clean Pt(111) vs. amorphous SiO₂ with 4.1 OH/nm², initial uptake of MoCl5 after the inhibitor acetic acid (100 Pa; a full layer wherever it stays), p_precursor = 10 Pa by transition-state theory on r2SCAN+rVV10 (no better than guessing on published processes) (remark: this method missed its lab check on sticking probabilities; first steps on ideal surfaces, not a film's selectivity; one patch of a glass that a learned potential made; the limits are for a further step that takes 1 s or no time; the slab has a lower form; this approach missed its lab check on selectivity) → lower limit of log10 r_uptake(Pt(111)) − log10 r_uptake(SiO₂) at 250 °C -5.4, upper limit of the log10 uptake-rate ratio Pt(111)/SiO₂ at 250 °C 17.7